Computed values

Compound	Symmetry	Case	Method	Remark	Result
alpha-Al2O3	R-3c	W on Al's site, net spin 1 μB at charge +2 and 2 μB at charge +1	HISS	a lower state was found; such values missed their lab check	lattice relaxation energy in charge state +2, starting from the relaxed structure of charge state +1 1.25 eV; mean number of phonons emitted (Huang–Rhys factor) on relaxing in charge state +2 from the charge +1 geometry 15; effective phonon energy ħΩ in charge state +2, along the +2/+1 configuration coordinate 78 meV; lattice relaxation energy in charge state +1, starting from the relaxed structure of charge state +2 1.29 eV; mean number of phonons emitted (Huang–Rhys factor) on relaxing in charge state +1 from the charge +2 geometry 15; effective phonon energy ħΩ in charge state +1, along the +2/+1 configuration coordinate 76 meV
monoclinic hafnium oxide	-	Si atom occupying a Hf lattice site neighboring a W atom occupying a Hf lattice site (SiHf–WHf), net magnetization 2 μB (q = 0), 1 μB (q = -1), metastable geometry for q = -1	HSE06	such values missed their lab check	lattice relaxation energy in charge state 0, starting from the relaxed structure of charge state -1 1.08 eV; mean number of phonons emitted (Huang–Rhys factor) on relaxing in charge state 0 from the charge -1 geometry 39; effective phonon energy ħΩ in charge state 0, along the 0/-1 configuration coordinate 22 meV; lattice relaxation energy in charge state -1, starting from the relaxed structure of charge state 0 0.82 eV; mean number of phonons emitted (Huang–Rhys factor) on relaxing in charge state -1 from the charge 0 geometry 30; effective phonon energy ħΩ in charge state -1, along the 0/-1 configuration coordinate 20 meV
β-gallium oxide	C2/m, no. 12	N atom occupying an O lattice site neighboring an interstitial H atom (N_O–H_i), O site, CN = 3 (Ga), d_avg = 1.87 Å, M = 0 μB (q = +2), 1 μB (q = +1), metastable at q = +1	HSE06	a lower electronic state was found; one charge is never the lowest (negative U); the pair isn't bound at some charges; such values missed their lab check	lattice relaxation energy in charge state +2, starting from the relaxed structure of charge state +1 2.32 eV; mean number of phonons emitted (Huang–Rhys factor) on relaxing in charge state +2 from the charge +1 geometry 28; effective phonon energy ħΩ in charge state +2, along the +2/+1 configuration coordinate 82 meV; effective phonon energy ħΩ in charge state +1, along the +2/+1 configuration coordinate 34 meV
wurtzite GaN	P63mc	B on Ga's site next to Li on Ga's site, net spin 0 μB at charge 0 and 1 μB at charge -1	r2SCAN	the same atoms are lower as another defect; the spin is unsure; one charge would lose its carrier to a band; from an extrapolated curve; such values missed their lab check	lattice relaxation energy in charge state 0, starting from the relaxed structure of charge state -1 0.33 eV; lattice relaxation energy in charge state -1, starting from the relaxed structure of charge state 0 3.16 eV
wurtzite AlN	P63mc	Be on Al's site next to interstitial H, net spin 1 μB at charge -1 and 0 μB at charge -2	r2SCAN	one charge is never the lowest (negative U); the pair isn't bound at some charges; such values missed their lab check	lattice relaxation energy in charge state -1, starting from the relaxed structure of charge state -2 1.11 eV; mean number of phonons emitted (Huang–Rhys factor) on relaxing in charge state -1 from the charge -2 geometry 16; effective phonon energy ħΩ in charge state -1, along the -1/-2 configuration coordinate 62 meV; lattice relaxation energy in charge state -2, starting from the relaxed structure of charge state -1 1.50 eV; mean number of phonons emitted (Huang–Rhys factor) on relaxing in charge state -2 from the charge -1 geometry 19; effective phonon energy ħΩ in charge state -2, along the -1/-2 configuration coordinate 76 meV
low quartz (silica)	-	O vacancy neighboring an interstitial H atom (V_O–H_i), net magnetization 1 μB (q = 0), 0 μB (q = -1), metastable geometry for q = 0	DD-r2SCAN	one charge is never the lowest (negative U); such values missed their lab check	lattice relaxation energy in charge state 0, starting from the relaxed structure of charge state -1 2.46 eV; lattice relaxation energy in charge state -1, starting from the relaxed structure of charge state 0 2.79 eV
4H-silicon carbide	-	Cl atom occupying a C lattice site neighboring a C self-interstitial (Cl_C–C_i), hexagonal C site, spin moment 1 μB in charge state 0 and 0 μB in charge state -1	DD-r2SCAN	it has rearranged away from the named sites; such values missed their lab check	lattice relaxation energy in charge state 0, starting from the relaxed structure of charge state -1 0.49 eV; mean number of phonons emitted (Huang–Rhys factor) on relaxing in charge state 0 from the charge -1 geometry 6.7; effective phonon energy ħΩ in charge state 0, along the 0/-1 configuration coordinate 68 meV; lattice relaxation energy in charge state -1, starting from the relaxed structure of charge state 0 0.40 eV; mean number of phonons emitted (Huang–Rhys factor) on relaxing in charge state -1 from the charge 0 geometry 5.5; effective phonon energy ħΩ in charge state -1, along the 0/-1 configuration coordinate 65 meV